* Ti₃CN₂ (101̄0) surface (space group P3̄m1), t_film = 10.4 Å: DFT-LDA (remark: doubtful: it includes the strain energy of another functional's geometry) surface energy 3.64 J/m²
* MgO (space group Pm3̄n), substitutional Li impurity at the Mg site (Li_Mg), site fraction 1/12: DFT (PBE) calculated widest gap near the Fermi level 3.077 eV, calculated gap between filled and empty levels 0.000 eV; vs measured: undoped MgO (Fm-3m): band gap 7.77 eV
* Sc₂Ni₂SnTe (space group R3m): DFT (PBEsol) volume 18.5 Å³ per atom
* Mn₂SiGe (100) surface (space group P2₁), t_film = 9.1 Å: DFT (PBEsol) density of states within about 0.2 eV of the Fermi level 0.621 states/eV per atom, spin polarisation near the Fermi level -24.33 %, largest spin moment on one atom 2.713 μB
* β-NaFeO2-type MgSiN₂ (010) surface, t_film = 16.2 Å: HSE06@PBE ionization energy 6.41 eV
* fcc Cu (311) surface, t_film = 10.8 Å: DFT (PBEsol) surface energy 1.93 J/m²; vs measured: Cu (Fm-3m): mean surface energy 1.65 J/m²
* HfSnO4 (space group P21/c), (001) surface, 8.0 Å film: PBE0@PBE calculated smallest direct gap 4.864 eV
* bixbyite In₂O₃, substitutional Ga impurity at the In site (Ga_In) (site 2 of 2), site fraction 1/16: DFT (PBEsol) substitution energy -0.40 eV
* CoSi₂ (space group R3̄m), neutral Si antisite on the Co site (Si_Co), biaxial ε∥ = -2.25% on (111), 24 atoms/cell: DFT (PBEsol) density of states within about 0.4 eV of the Fermi level 0.252 states/eV per atom
* Si₄SnGe₃ (space group P4̄3m): DFT (PBEsol) formation energy 0.07 eV per atom
* CdGeN₂ (112̄0) surface (space group P3m1), t_film = 6.6 Å: PET-OMAD-S (machine-learned potential) surface energy 0.70 J/m²
* Bi₂O₂Se (101) surface (space group I4/mmm), t_film = 11.0 Å: PBE0@PBE electron affinity 2.63 eV
* TiFeSb (space group F-43m), (110) surface, 4.2 Å film: BLYP work function 3.45 eV
* wurtzite ZnS (101̄0) surface, t_film = 9.8 Å: PET-OMat-S (machine-learned potential) surface energy 0.38 J/m²
* WSi₃C₄ (space group P3m1): DFT (PBE) volume 11.1 Å³ per atom
* MgCu2-type BaPd₂, neutral Ba-site vacancy (V_Ba), 24-atom supercell: DFT-LDA density of states within about 0.4 eV of the Fermi level 0.335 states/eV per atom